1. Ca2Au4ZnGaIn2 [C222], same cell size and shape as Ba2Au4ZnGaIn2: SOGGA density of states within about 0.2 eV of the Fermi energy 0.497 states/eV per atom
2. In3BN2P2 [P-4m2], under biaxial strain of -0.75% in the (001) plane: PBEsol density of states within about 0.2 eV of the Fermi energy 0.131 states/eV per atom, strain-induced change in total energy 0.965 meV/atom, mean in-plane stress (negative in compression) -1.181 GPa
3. Pb2CdSnTe4 [P4mm], -2.4% biaxial strain in the (110) plane: r2SCAN density of states within about 0.2 eV of the Fermi energy 0.072 states/eV per atom, strain-induced change in total energy 15.06 meV/atom, mean in-plane stress (negative in compression) -3.305 GPa
4. Ca2Pd4SiGeSb2 [Amm2], on the lattice of Ca2Pd4SiGeAs2: HSE06 density of states within about 0.2 eV of the Fermi energy 0.305 states/eV per atom
5. ScZnGaAl [Pmmm]: r2SCAN density of states within about 0.2 eV of the Fermi energy 0.280 states/eV per atom, Fermi-surface average of v_F 8.132 10⁵ m/s, directionally averaged bare plasma frequency 5.693 eV, orientationally averaged ρλ figure of merit 13.84 10⁻¹⁶ Ω m²
6. IrAl7 [Cmmm]: PBEsol density of states within about 0.2 eV of the Fermi energy 0.322 states/eV per atom, Hill-averaged shear modulus G_H 47.77 GPa, Hill Young's modulus E_H 126.6 GPa, Poisson's ratio (Voigt–Reuss–Hill average) 0.325, longitudinal sound speed in the polycrystalline material 5.927 km s⁻¹, polycrystalline transverse sound velocity 3.019 km s⁻¹
7. ruthenium dinitride [Pnnm], P = 6 GPa: r2SCAN density of states within about 0.2 eV of the Fermi energy 0.329 states/eV per atom
8. dizirconium carbide [P-3m1]: BEEF-vdW density of states within about 0.2 eV of the Fermi energy 0.716 states/eV per atom, Fermi-surface average of v_F 2.885 10⁵ m/s
9. TaWZr2C4 [P2/m], on the lattice of TaWV2C4: r2SCAN density of states within about 0.2 eV of the Fermi energy 0.260 states/eV per atom
10. ScHf2Pt3 [P4/mmm]: HSE06 density of states within about 0.2 eV of the Fermi energy 0.468 states/eV per atom
11. TaV2CN2 [Cm]: HSE06 density of states within about 0.2 eV of the Fermi energy 0.527 states/eV per atom
12. TiCu2Al3 [Pm]: LDA density of states within about 0.2 eV of the Fermi energy 0.381 states/eV per atom
13. NiRhAl2 [I-4m2]: HSE06 density of states within about 0.2 eV of the Fermi energy 0.315 states/eV per atom, Fermi-surface average of v_F 6.779 10⁵ m/s, single-crystal elastic constant C11 211.8 GPa, single-crystal elastic constant C12 237.1 GPa, single-crystal elastic constant C13 119.5 GPa, single-crystal elastic constant C33 268.0 GPa
14. Pd3In [Pm-3m]: LDA density of states within about 0.2 eV of the Fermi energy 0.808 states/eV per atom, Fermi-surface average of v_F 3.596 10⁵ m/s
15. ScZr3C [Pm-3m], same cell size and shape as ScZr3O: LAK (remark: doubtful) density of states within about 0.2 eV of the Fermi energy 1.018 states/eV per atom
16. La2CuNiSb2 [P-6m2]: PBEsol density of states within about 0.2 eV of the Fermi energy 0.901 states/eV per atom, Hill-averaged shear modulus G_H 38.04 GPa, Hill Young's modulus E_H 99.37 GPa, single-crystal elastic constant C11 150.7 GPa, single-crystal elastic constant C12 85.87 GPa, single-crystal elastic constant C13 55.43 GPa
17. BaAuZn2Sn [I4mm]: vdW-DF3-opt1 density of states within about 0.2 eV of the Fermi energy 0.404 states/eV per atom
18. Os2S5 [C2/m]: TM (remark: doubtful) density of states within about 0.2 eV of the Fermi energy 0.367 states/eV per atom
19. Ba2Bi3 [Immm]: v2-sregTM density of states within about 0.2 eV of the Fermi energy 0.448 states/eV per atom
20. W5Mo4 [I4/mmm], under biaxial strain of -2% in the (100) plane: HSE06 density of states within about 0.2 eV of the Fermi energy 0.375 states/eV per atom, strain-induced change in total energy 25.97 meV/atom, mean in-plane stress (negative in compression) -13.48 GPa
21. YFe2GeSi [I4mm], under biaxial strain of +1.5% in the (001) plane: r2SCAN+SOC density of states within about 0.2 eV of the Fermi energy 0.936 states/eV per atom
22. VSe [P-6m2]: BEEF-vdW density of states within about 0.2 eV of the Fermi energy 0.953 states/eV per atom, Fermi-surface average of v_F 2.805 10⁵ m/s
23. Ba2CoGa [R3m], same cell size and shape as Ba2PtGa: TM density of states within about 0.2 eV of the Fermi energy 1.247 states/eV per atom
24. MgTi [P-6m2]: r2SCAN density of states within about 0.2 eV of the Fermi energy 0.690 states/eV per atom, directionally averaged bare plasma frequency 3.325 eV, ab-plane unscreened plasma frequency 4.038 eV, unscreened plasma frequency along c 0.746 eV, orientationally averaged ρλ figure of merit 20.62 10⁻¹⁶ Ω m², basal-plane resistivity scaling figure of merit (ρ_0λ) 14.00 10⁻¹⁶ Ω m²